HSE predicts that the nitrogen–boron complex (NB–BN) in hexagonal BN (at the measured lattice, charge +1, spin 1/2, about Cs symmetry, nucleus: N with 3 B at 1.41 to 1.46 Å, 2.92 Å from the atom with the most spin) has a nitrogen-14 hyperfine interaction tensor eigenvalue closest to zero of -0.49 MHz, a principal component of A(¹⁴N) with the second-largest magnitude of -0.98 MHz, a ¹⁴N hyperfine A-tensor eigenvalue with the largest absolute value of 8.90 MHz and a core-polarization correction to the ¹⁴N Fermi-contact hyperfine coupling of -3.28 MHz. HSE predicts that the vacancy–nitrogen complex (VIn–NP) in zinc blende InP (charge -2, spin 1/2, about Cs symmetry, nucleus: N with 3 In at 2.11 to 2.12 Å, part of the defect, 4.65 Å from the atom with the most spin) has a nitrogen-14 hyperfine interaction tensor eigenvalue closest to zero of -0.01 MHz, a principal component of A(¹⁴N) with the second-largest magnitude of -0.03 MHz, a ¹⁴N hyperfine A-tensor eigenvalue with the largest absolute value of 0.74 MHz and a core-polarization correction to the ¹⁴N Fermi-contact hyperfine coupling of -0.23 MHz. HSE gives Ga on Zr's site next to N on O's site in monoclinic ZrO2 in P21/c (charge +3, spin 1/2, on the O site with 3 Zr at a mean 2.09 Å, about C1 symmetry, nucleus: N with 2 O at 1.29 to 1.35 Å, 1 Ga at 1.94 Å and 1 Zr at 2.79 Å, part of the defect and with the most spin) a nitrogen-14 hyperfine interaction tensor eigenvalue closest to zero of 10.3 MHz, a principal component of A(¹⁴N) with the second-largest magnitude of 11.2 MHz, a ¹⁴N hyperfine A-tensor eigenvalue with the largest absolute value of 108 MHz and a core-polarization correction to the ¹⁴N Fermi-contact hyperfine coupling of -31.5 MHz. HSE gives the silicon–boron complex (SiAl–BAl) in wurtzite AlN in P63mc (charge 0, spin 1/2, about C1 symmetry, nucleus: N with 1 B at 1.59 Å and 3 Al at 1.90 to 1.92 Å, 1.59 Å from the atom with the most spin) a nitrogen-14 hyperfine interaction tensor eigenvalue closest to zero of 12.0 MHz, a principal component of A(¹⁴N) with the second-largest magnitude of 12.2 MHz, a ¹⁴N hyperfine A-tensor eigenvalue with the largest absolute value of 18.1 MHz and a core-polarization correction to the ¹⁴N Fermi-contact hyperfine coupling of -0.88 MHz. HSE gives the nitrogen–gallium complex (NO–GaMg) in MgO in Fm-3m (charge -1, spin 1/2, about C4v symmetry, nucleus: N with 1 Ga at 1.90 Å and 5 Mg at 2.08 to 2.10 Å, part of the defect, 1.9 Å from the atom with the most spin) (remark: this charge is never the stable one) a nitrogen-14 hyperfine interaction tensor eigenvalue closest to zero of 23.9 MHz, a principal component of A(¹⁴N) with the second-largest magnitude of 23.9 MHz, a ¹⁴N hyperfine A-tensor eigenvalue with the largest absolute value of 34.5 MHz and a core-polarization correction to the ¹⁴N Fermi-contact hyperfine coupling of -2.80 MHz. HSE gives substitutional palladium on the silicon site (PdSi) in β-Si3N4 in P63/m (charge -1, spin 3/2, about Cs symmetry, nucleus: N with 2 Si at 1.66 to 1.67 Å and 1 Pd at 2.01 Å, 2.01 Å from the atom with the most spin, mean of 2 alike) (remark: the ground state is unsure) a nitrogen-14 hyperfine interaction tensor eigenvalue closest to zero of 6.54 MHz, a principal component of A(¹⁴N) with the second-largest magnitude of 8.04 MHz, a ¹⁴N hyperfine A-tensor eigenvalue with the largest absolute value of 16.8 MHz and a core-polarization correction to the ¹⁴N Fermi-contact hyperfine coupling of -3.98 MHz. HSE gives substitutional tungsten on the gallium site (WGa) in wurtzite GaN in P63mc (charge +1, spin 1, about C3v symmetry, nucleus: N with 3 Ga at 1.98 Å and 1 W at 2.03 Å, 2.03 Å from the atom with the most spin) a nitrogen-14 hyperfine interaction tensor eigenvalue closest to zero of -1.81 MHz, a principal component of A(¹⁴N) with the second-largest magnitude of -1.81 MHz, a ¹⁴N hyperfine A-tensor eigenvalue with the largest absolute value of -5.08 MHz and a core-polarization correction to the ¹⁴N Fermi-contact hyperfine coupling of -0.79 MHz. HSE gives In on Sn's site next to N on O's site in rutile SnO2 in P42/mnm (charge +3, spin 1/2, about C1 symmetry, nucleus: N with 2 O at 1.34 to 1.36 Å and 1 In at 2.29 Å, part of the defect and with the most spin) a nitrogen-14 hyperfine interaction tensor eigenvalue closest to zero of 2.49 MHz, a principal component of A(¹⁴N) with the second-largest magnitude of 4.26 MHz, a ¹⁴N hyperfine A-tensor eigenvalue with the largest absolute value of 115 MHz and a core-polarization correction to the ¹⁴N Fermi-contact hyperfine coupling of -36.5 MHz.